* ordered Hg$_{0.2}$Zn$_{0.8}$Te (I$\bar{4}$m2): SevenNet-l3i5 (machine-learned potential) lowest Γ-point phonon frequency excluding acoustic modes (imaginary reported as negative) 26.58 cm^-1